Q: What does revPBE give for the (11-20) surface plane of Pb2SSe [No. 166] (4.2 Å thick)?
A: The ionization potential is 4.7 eV.

Task: estimate the optB88-vdW result for SiGeCO2 [No. 20] (remark: doubtful: it includes the strain energy of another functional's geometry).
Answer: formation energy -1.1 eV per atom